DFT results

| formula | system | method | remark | singlet–triplet electronic energy gap (E_S − E_T) [eV] |
|---|---|---|---|---|
| gaseous AgS⁺ | triplet, cation of: silver monosulfide | ωB97M-V//ωB97X-D3(BJ) | the singlet is spin-contaminated, so the true gap is probably about twice this | 0.47 |
| gaseous RhF(OH)⁻ | triplet, anion of: fluoro(hydroxo)rhodium | r²SCAN-D4//ωB97X-D3(BJ) | the singlet is spin-contaminated, so the true gap is probably about twice this | 0.45 |
| gaseous MoF4Cl⁻ | triplet, anion of: chlorotetrafluoromolybdenum | ωB97M-V//ωB97X-D3(BJ) | the singlet is spin-contaminated, so the true gap is probably about twice this | 0.38 |
| gaseous Cu(CO)2⁻ | triplet, anion of: dicarbonylcopper | PBE0-D3(BJ)//ωB97X-D3(BJ) | the singlet is spin-contaminated, so the true gap is probably about twice this | 0.17 |